Compound; Symmetry; System; Functional; Remark; Result
diamond-cubic Ge; Fd-3m; Ce on Ge's site; DD-RSH-CAM; "an unsure finite-size correction; a charge may not be stable; not converged with the cell's size; this method missed its lab check on levels"; "zero-phonon energy for electron capture at a centre of charge 0 0.50 eV; Franck–Condon relaxation energy on electron trapping by the 0 charge state 0.25 eV; ⟨ħω⟩ (e⁻ capture, initial q = 0) 15 meV; S (Huang–Rhys, lower bound) for e⁻ capture at q = 0 16.2; classical electron capture barrier ΔE_b (initial charge 0) 0.06 eV"
m-ZrO2; -; Au substitutional on Zr (AuZr), net spin 0 μB at charge +1 and 1 μB at charge 0; r2SCAN; "one charge is never the lowest (negative U); one vibration describes it poorly; such values missed their lab check"; "effective harmonic phonon energy of the q = +1 potential energy curve in the +1/0 configuration coordinate diagram 80 meV; Huang–Rhys S of the final charge state 0 after a vertical transition at the geometry of charge state +1 88; effective harmonic phonon energy of the q = 0 potential energy curve in the +1/0 configuration coordinate diagram 29 meV"
non-crystalline In–Ga–Zn oxide with [In]:[Ga]:[Zn] = 3:1:1; -; "O atom (bonded to 3 In and 1 Ga; 3.80 Å from the defect) at interstitial H (charge +1; as a hydroxyl; nearest metals In at 2.4 Å, Zn at 2.6 Å, In at 2.6 Å, In at 2.9 Å and Ga at 3.0 Å)"; HSE06 on r2SCAN geometries; "such values missed their lab check; a learned potential made the glass"; oxygen-17 quadrupolar coupling C_Q -2.74 MHz
OH/NH-terminated β-Si3N4(0001) with 6.0 OH nm⁻² and 6.0 NH nm⁻²; -; "C atom (in C10H31N5Ta, which has no bond to the surface; bonded to 3 H and N; one of 10 alike) of reacted Ta(NMe2)5 (turned into C10H31N5Ta (with H from the slab, with no bond to the surface)), coverage 0.67 per nm²"; HSE06 ΔSCF on r2SCAN+rVV10 geometries; "its lab check passed, but had no case like this; the surface is metastable, as it has a lower form; other products may be lower"; C 1s core-level binding energy (CLBE, from the surface's pre-adsorption vacuum level, aligned to one measured peak) 291.92 eV